Within PBEsol on r2SCAN+rVV10 geometries, a free-standing HfO2 slab (parent phase: monoclinic P21/c, orientation: (-101), cation layers: 8) (with 5 H2O taken up on each face per 35 Å² cell) (remark: not checked against measurements) is found to have a relative energy ΔE taking the bulk m-phase (P21/c) and isolated H2O at 0 K as zero of -264.9 meV per cation.
the gas-phase reaction CH3CH2NHCH3 → CH3NH2 + C2H4 was studied in transition-state theory on CCSD(T)//PBE0-D3(BJ) with Lindemann falloff (remark: the same calculation in ωB97M-V missed its lab check on main-group rates), where its log10 of the pressure-dependent rate constant in s⁻¹ at 300 °C and 100 Pa of N2 equals -12.3.
Within PBEsol (partly with r2SCAN force constants) + T-matrix and Boltzmann transport, a substitutional O impurity at the C site (OC) in β-carborundum (charge +2, no free-carrier scattering) (remark: the same calculation in r2SCAN missed its lab check on dopants that give free carriers; the defect's scattering is probably a little low; may not be converged in the phonon mesh) is found to have a concentration of defects at which the phonon thermal conductivity at 300 K falls by 10% of 9e+18 per cm³ and a concentration of defects at which the phonon thermal conductivity at 300 K falls by 50% of 1.7e+20 per cm³.
Within transition-state theory on optB88-vdW//r2SCAN+rVV10, pentakis(dimethylamido)tantalum adsorbed on a full inhibitor layer of (dimethylamino)trimethylsilane (bound by SiMe3(NMe2) → SiC5H14N* + ½ H2; 1.9 per nm²), less one molecule per cell, on bare (0001) face of ruthenium (1.57 nm² cell) (remark: not checked against measurements; with estimated vibrations) is found to have an activation energy of non-dissociative desorption at 250 °C (Arrhenius) of 1.44 eV, a log10 of the rate constant for non-dissociative desorption in s⁻¹ at 150 °C of 2.4, a log10 of the rate constant for non-dissociative desorption in s⁻¹ at 250 °C of 5.7 and a log10 of the rate constant for non-dissociative desorption in s⁻¹ at 350 °C of 7.9.